According to DFT (r2SCAN), the neutral point defect Ba(Mg) (14-fold site) in tetragonal Ba-Sr-Mg compound Ba3SrMg4 [P4/mmm] (periodic cell with 32 atoms) has a mean radial shift ⟨Δr⟩ of the defect's first neighbours (negative if inward) of 0.116 Å and a largest displacement of a host atom of 0.289 Å.